Simulation summary

rearranged form of amorphous Si3N4 with NH2 and NH, one impact of a neutral 5 eV O atom, incident along the normal, on a line that passes 1.12 Å from N 4.2 Å below the top and 0.41 Å from Si 5.2 Å below the top, slab at 0 K, depths below the host's highest atom, negative above it; r2SCAN molecular dynamics (remark: one trajectory, not a mean; a learned potential made the glass); projectile nearest-neighbour distance after 266.9 fs 1.47 angstrom